Q: What does DFT-HSE06 give for SrMgYWO$_{6}$ (Cm)?
A: The DOS within ~0.2 eV of E$_{F}$ is 0.251 states/eV per atom, the G$_{H}$ is 70.79 GPa, the E$_{Hill}$ is 184.2 GPa, the isotropic Poisson ratio (VRH) is 0.301, the longitudinal sound velocity v$_{l}$ (polycrystalline) is 6.315 km/s and the v$_{t}$ (polycrystal) is 3.369 km/s.

Q: What does DFT-HSE06 give for Cu$_{2}$In (Cmcm)?
A: The V/N is 15.4 Å3/atom.

Q: What does DFT-PBEsol give for HfTi$_{2}$SiC$_{4}$ (P3m1)?
A: The C$_{13}$ is 135.2 GPa, the C$_{33}$ is 207.6 GPa, the C$_{44}$ is 48.89 GPa, the isotropic Poisson ratio (VRH) is 0.354, the longitudinal sound velocity v$_{l}$ (polycrystalline) is 6.585 km/s and the v$_{t}$ (polycrystal) is 3.129 km/s.

Task: estimate the PBEsol+DMFT result for TiNbF$_{6}$ (Fm$\bar{3}$m).
Answer: largest paramagnetic-state d-shell local moment at long times 1.884 Bohr magnetons and largest instantaneous d-electron local moment 2.039 Bohr magnetons

Task: estimate the PET-OMat-S (machine-learned potential) result for Pt$_{9}$MgAl$_{2}$ (P$\bar{3}$m1) (remark: without LO-TO splitting).
Answer: highest Γ-point phonon frequency 281 cm⁻¹

Task: estimate the PET-MAD-S 1.6 (machine-learned potential) result for Hf$_{2}$NbCN (R3m).
Answer: formation energy from the elements -1.15 eV/atom

Q: What does OFR2 give for ZnInCd$_{3}$ (Cm)?
A: The DOS within ~0.2 eV of E$_{F}$ is 0.374 states/eV per atom.

Q: What does DFT-PBEsol give for Zr$_{4}$Mo$_{4}$Al$_{3}$Ga (Amm2) (under biaxial strain of -2.4% in the (001) plane)?
A: The V/N is 17.2 Å3/atom.

Q: What does DFT-PBEsol give for Be2Zn3SSe4 (R3m)?
A: The C$_{13}$ is 40.93 GPa, the C$_{33}$ is 146.0 GPa, the C$_{44}$ is 32.03 GPa, the isotropic Poisson ratio (VRH) is 0.285, the longitudinal sound velocity v$_{l}$ (polycrystalline) is 5.036 km/s and the v$_{t}$ (polycrystal) is 2.764 km/s.

Q: What does DFT-PBEsol give for orthorhombic ZnSiN$_{2}$ (Pna2$_{1}$) (sheared by +3.6% between the [001] and [100] axes)?
A: The total (electronic + ionic) dielectric constant is 9.8.

Task: estimate the GW (G0W0 from r²SCAN) result for Pb$_{3}$Si$_{5}$ (I$\bar{4}$2m) (lattice parameters set to Sn$_{3}$Si$_{5}$ values).
Answer: calculated band-gap energy 0.52 eV

Q: What does DFT-r2SCAN give for La$_{4}$Au$_{3}$Li (P4/mmm)?
A: The V/N is 27.8 Å3/atom.